Rb4PI in R-3m, no. 166; r2SCAN; lowest zone-centre optic mode frequency (negative when imaginary): 32.96 cm⁻¹
BaCaNi in P21/m, no. 11, ε = +2% along [100], all other strain components zero; PBEsol; strain-induced change in total energy: 1.096 meV/atom; uniaxial stress (tension positive): 0.503 GPa
Zr2NiAl8 in P4/mmm, no. 123; HSE06; formation enthalpy: -0.54 eV/atom
Co7Ge in Fm-3m, no. 225; HSE06; formation enthalpy: -0.19 eV/atom
Mg2ScWS5O in P1, no. 1; PET-OMAD-S (machine-learned potential); average volume per atom: 17.9 Å³/atom
Zr4ZnSiC2 in P-6m2, no. 187; SevenNet-0 (machine-learned potential); lowest zone-centre optic mode frequency (negative when imaginary): 61.56 cm⁻¹
w-boron monoarsenide, ε = -4.5% along [0001], all other strain components zero; PBEsol; strain-induced change in total energy: 35.73 meV/atom; uniaxial stress (tension positive): -19.37 GPa
ε-diindium trisulfide, -3% isotropic strain within the (11-20) plane; r2SCAN; computed minimum direct band gap: 1.351 eV [observed: unstrained In2S3 (β, I41/amd): smallest direct gap 2.03 eV (300 K, optical)]
tin ditelluride in P-3m1, no. 164; HSE06 (remark: doubtful: it includes the strain energy of another functional's geometry); formation enthalpy: -0.06 eV/atom
LiNbOsGe in F-43m, no. 216; MACE-MPA-0+D3(BJ) (machine-learned potential); polycrystalline shear modulus in the Voigt-Reuss-Hill approximation: 75.14 GPa; E_Hill: 204.4 GPa; elastic tensor component C11: 289.3 GPa; elastic tensor component C12: 221.4 GPa; elastic tensor component C44: 126.9 GPa; Poisson's ratio (Voigt–Reuss–Hill average): 0.360
2H-tungsten(IV) telluride in P63/mmc, no. 194, +0.8% isotropic strain within the (0001) plane; r2SCAN+rVV10; strain-induced change in total energy: 1.629 meV/atom; mean in-plane stress σ∥ (positive = tensile): 1.255 GPa
ZrSn2 in Fddd, no. 70; LDA; density of states N(E) averaged over approximately EF ± 0.2 eV: 0.338 states/eV per atom
InGaSbN in P4/nmm, no. 129; r2SCAN; average volume per atom: 20.2 Å³/atom
LaAgAuSi2 in F222, no. 22; BLYP; density of states N(E) averaged over approximately EF ± 0.4 eV: 0.294 states/eV per atom; ω_max(Γ) of the simulation cell: 386.2 cm⁻¹
Cu2CaSnSSe3 in Cm, no. 8; r2SCAN; Ca-site bond length averaged over the 4 nearest neighbours: 2.811 Å
Mg4AlSn in P4/mmm, no. 123; PBEsol; formation enthalpy: -0.02 eV/atom
Ag2FeInO4 in C2/m, no. 12; r2SCAN (remark: doubtful); orientationally averaged effective hole mass (harmonic average): 1.267 m0
A15 V3Ir; LDA (VWN); density of states N(E) averaged over approximately EF ± 0.2 eV: 0.692 states/eV per atom
Pd3Au in I4/mmm, no. 139, (100) in-plane biaxial strain of -2.25%, no out-of-plane cell relaxation; r2SCAN+D3(BJ); density of states N(E) averaged over approximately EF ± 0.2 eV: 1.384 states/eV per atom; average vF: 2.661 10⁵ m/s; strain-induced change in total energy: 20.29 meV/atom; mean in-plane stress σ∥ (positive = tensile): -10.07 GPa
caesium nitrate in R3m, no. 160; MACE-MPA-0 (machine-learned potential); lowest zone-centre optic mode frequency (negative when imaginary): 84.12 cm⁻¹
Mg5NbO6 in C2/m, no. 12; HISS (remark: doubtful: a missing or small moment may come from starting with too little spin, or none); density of states N(E) averaged over approximately EF ± 0.4 eV: 0.200 states/eV per atom
Ni2Al in Cmc21; PBEsol; average volume per atom: 11.6 Å³/atom
YScGa2N4 in C2/m; N12; computed minimum direct band gap: 1.633 eV
CsKO in R3m, no. 160; MACE-MPA-0 (machine-learned potential) (remark: doubtful: it relaxed to a cell whose proportions differ from the given one's by over 8%); average volume per atom: 36.9 Å³/atom